Ca3Ga2O6 (I4/mmm) | DFT (r2SCAN) | ΔHf -2.68 eV atom⁻¹
Al4CuMn3 (Pmmm) | DFT (r2SCAN) | ΔHf -0.29 eV atom⁻¹
InTe2Y (R-3m) | hybrid DFT (HSE06) | calculated bandgap 0.25 eV
Ag2CdGeS3Se (Cm) | the study of doping limits (r2SCAN, against HSE06's band edges) | n-type doping limit (E_CBM − EF) 0.26 eV | E_pin(p-type) − E_VBM 0.35 eV
AlGe3Sr2 (Pnma) | DFT (PBEsol) | density 4.67 g/cc | energy above the lowest-energy combination of other phases 13 meV atom⁻¹ | N(EF) 0.27 per eV per atom
O12Sc6Se (R-3) | the study of doping limits (r2SCAN, against HSE06's band edges) | n-type doping limit (E_CBM − EF) 1.75 eV | E_pin(p-type) − E_VBM 0.96 eV
Lu15YV16O64 (I-4m2) | DFT (r2SCAN) | mean atomic volume 12.8 Å3/atom
pyrochlore Bi2O7Os2 (1 0 0) surface | DFT (r2SCAN) | WF 4.39 eV